First-principles data

1. MnFe2Ni3 in No. 47: PBEsol volume per atom 10.7 Å3/atom